First-principles data

r²SCAN run on Co₃Ni₅ (space group P2/m), Cᵢ× defect, 32-atom cell finished: density of states within about 0.4 eV of the Fermi level = 0.899 states/eV per atom, spin polarisation near the Fermi level = -67.29 %, net spin moment of the cell = 34.48 μB, largest spin moment on one atom = 1.998 μB
HSE12s run on ordered PtNiGe₁.₂₅Si₀.₇₅ (space group Cm) finished: density of states within about 0.4 eV of the Fermi level = 0.238 states/eV per atom
PET-OMAD-S+D3(BJ) (machine-learned potential) run on ordered In₀.₃₇₅Ga₀.₆₂₅Te₀.₅Se₀.₅ (space group Pm), As_Se defect (site 4 of 4), 1 in 8 finished: substitution energy = 1.01 eV
r²SCAN run on Cd₄FeOSeTe₃ (space group P1) finished: density = 5.845 g/cm³, mean distance to the nearest neighbour = 2.390 Å, lattice constant a = 6.158 Å, lattice constant b = 7.396 Å, lattice constant c = 7.399 Å, mean distance from Se to its 4 nearest neighbours = 2.632 Å